Calculated properties

| formula | space group | case | theory | remark | result |
|---|---|---|---|---|---|
| SiMe3(NMe2) adsorbed on a free monolayer of MoS2, with one top S in 16 missing | - | undissociated, 0.72 molecules/nm² | HSE06-D3//r²SCAN+rVV10 | not checked against measurements | adsorbate binding energy Eb (more negative = stronger binding) -0.83 eV |
| α-quartz SiO2 | P3221 | P on Si's site next to interstitial F, charge +1, C1 symmetry, atom: the defect's P, with 4 O as neighbours | r²SCAN | - | Einstein wavenumber ν̃_E in the stiffest direction with the remaining atoms held fixed 795 cm-1; Einstein-oscillator wavenumber ν̃_E for one atom vibrating along its second-stiffest axis in an otherwise rigid lattice 760 cm-1; lowest vibrational wavenumber from the single-atom partial Hessian (all other atoms frozen) 740 cm-1 |
| Ti/C co-substituted wurtzite AlN (4.17% of cation sites Ti, 4.17% of anion sites C) | - | zero external stress, single Al₄₆Ti₂C₂N₄₆ SQS cell, concerted ferroelectric switching via layered hexagonal geometry | LDA | not checked against measurements | polarization switching barrier 170.1 meV per formula unit; total energy change on polarization reversal with the dopant configuration frozen 14.8 meV per formula unit; spontaneous polarisation along c, taken as half the switched charge 133.8 μC/cm2 |
| clean cobalt (0001) surface | - | HfCl4 adsorbed on a full inhibitor layer of aniline (bound by aniline → C6H6N* + ½ H2; 2.0 per nm²), less one molecule per cell,, A = 1.47 nm² per cell | optB88-vdW//r²SCAN+rVV10 | not checked against measurements | molecular adsorption energy (negative if bound) -2.34 eV |
| H atom loss from gas-phase MoO₂H₂⁻ to give MoO₂H⁻ | - | - | ωB97M-V//ωB97X-D3(BJ) | not checked against measurements | dissociation energy D_0 3.10 eV |
| In-Ga-Zn oxide (amorphous, 1:3:6 metal atomic ratio) | - | O atom (bonded to 1 Ga and 3 Zn; 3.58 Å from the defect) at an O vacancy holding two H (charge +2; as one H on metal and a hydroxyl; the missing O was bonded to 1 In, 1 Ga and 2 Zn; nearest metals Ga at 1.9 Å, Zn at 2.0 Å, Zn at 2.2 Å, In at 3.1 Å and Ga at 3.5 Å) | r²SCAN | not checked against measurements; a learned potential made the glass; without the cell's charged background, about 0.2 eV higher per unit of positive charge; with the core hole its sign may differ | initial-state O 1s core-level binding energy shift relative to the O average in the defect-free film 0.80 eV; defect-induced initial-state shift in the O 1s binding energy of the same atom 0.25 eV |
| MgCl₂(s) | R-3m | etch reaction MgCl2(s) + HCOOH(g) → MgCl(HCOO)(g) + HCl(g) | ωB97M-V//r²SCAN+rVV10 | only r2SCAN+rVV10 has a lab check's verdict | overall reaction energy per atom removed 2.49 eV |
| W4 cluster on Ta(110) | - | lowest-lying isomer found, unreacted with the support | RPBE | the same calculation in r2SCAN+rVV10 missed its lab check | energy per atom to break the cluster up completely into isolated adatoms on the surface 0.55 eV; energy cost of splitting off one atom as an isolated adatom 1.02 eV; excess energy per atom relative to the bulk metal 1.02 eV; E_bind per atom, free-atom reference (positive = stable) 6.63 eV; dissociation energy into adsorbed 2-atom and 2-atom clusters 1.32 eV |
| Mo(110), with half a layer of O in threefold hollows (2×1) | - | reaction BuSH → SBu* + H* (by S-H scission, with the H going to the surface's O; BuSH = butanethiol), 1.12 nm² cell, gas at 10 Pa | transition-state theory on rev-vdW-DF2//r²SCAN+rVV10 | this method missed its lab check on sticking probabilities | log10 of the forward rate constant from the adsorbed state (s⁻¹) at 250 °C 11.1 |
| reaction CH₃F(g) → CH₃(g) + F(g) | - | - | B2GP-PLYP-D3(BJ)//ωB97X-D3(BJ) | not checked against measurements | bond dissociation energy (BDE) at 0 K 4.62 eV |
| CuAu-ordered GaAlAs2 | P-4m2 | La on Al's site, an ordered alloy | HSE | this charge state isn't settled | distance between La and its nearest neighbor As in the +2 charge state 2.80 Å; off-centre displacement of the La atom at charge +2 0.93 Å; distance between La and its nearest neighbor As in the 0 charge state 2.78 Å; off-centre displacement of the La atom at charge 0 0.95 Å |
| the reaction Rh(chd)* → Rh(cyclo[CH2CHCHCHCHCH])* + H* on Rh(211) | - | chd: 1,3-cyclohexadiene | r²SCAN+rVV10//rev-vdW-DF2 | this method puts whole depositions too far uphill; the slab's lower magnetic state isn't used | ΔrE for separately adsorbed species -0.55 eV |